Compound; Space group; System; observed; Theory; Remark; Result
AgCuCo4Ti2; P4/mmm, tetragonal; under 10 GPa; -; GGA-PBEsol; -; "density of states within about 0.4 eV of the Fermi level 0.733 states/eV per atom; spin polarisation near the Fermi level -53.78 %; largest spin moment on one atom 0.611 μB"
ScSiGeTaO8; I-4m2; +1.6% biaxial strain in the (001) plane; -; GGA-PBEsol; -; electron effective mass 2.03 m_e
Bi2TaHf3As2; P3m1, trigonal; -; -; r²SCAN; -; "density 12.16 g/cm³; mean distance to the nearest neighbour 2.712 Å; lattice constant a 3.938 Å; lattice constant c 13.06 Å; mean distance from the Ta site to its 3 nearest neighbours 2.575 Å"
LiBa2CuO4; P4/mmm; -; -; MACE-MPA-0 (machine-learned potential); -; bulk modulus 79 GPa
ScCd2CuTe4; C2, monoclinic; -; -; PET-OMAD-S (machine-learned potential); -; energy relative to the I-42m order -1.583 meV/atom
HfZn3Ga3; R-3m; -; -; PET-MAD-S 1.6 (machine-learned potential); -; "elastic constant C44 36.85 GPa; Poisson's ratio (Hill average) 0.264; longitudinal speed of sound in a polycrystal 4.337 km/s; transverse speed of sound in a polycrystal 2.457 km/s; elastic Debye temperature 311.4 K"
sudovikovite (platinum diselenide); -; shear strain of +3.6% between the [1-100] and [11-20] directions; PtSe2 (1T, P-3m1): band gap = 0.62 eV (film, bilayer, scanning tunneling spectroscopy); HSE06+D3(BJ); -; calculated band gap 0.00 eV
MgCa2O3; Immm, orthorhombic; -; -; r²SCAN; -; volume 12.3 Å³/atom
Pt6IrFe; I4/mmm, tetragonal; biaxially strained by +2% in the (001) plane; -; rMS-RPBEl; -; volume 14.8 Å³/atom
Pt2ScY; P4/mmm, tetragonal; -; -; GGA-PBEsol; -; calculated band gap 0.00 eV
Ti2S; P63/mmc, hexagonal; -; Ti2S (Pnnm): band gap = 0 eV (metallic, no gap); r2SCAN-L; -; calculated band gap 0.00 eV
VMnKF6; P312, trigonal; -; -; SCAN0; -; largest spin moment on one atom 4.667 μB
LaAlGeN2O2; P3m1; -; -; GGA-PBEsol; without LO-TO splitting; highest zone-center phonon 959 cm-1
Al4Ag2Ti; R-3m, rhombohedral; -; -; MACE-MPA-0 (machine-learned potential); -; lowest optical phonon at the zone centre (negative if imaginary) 67.34 cm⁻¹
strontium indium sulfide (SrIn2S4); I422, tetragonal; -; -; PET-MAD-S 1.6 (machine-learned potential); -; formation energy -1.26 eV/atom
TiPt4S3Se7; P3m1; -; -; GFN1-xTB (tight binding); doubtful: it relaxed to a cell whose proportions differ from the given one's by over 8%; density of states within about 0.4 eV of the Fermi level 0.746 states/eV per atom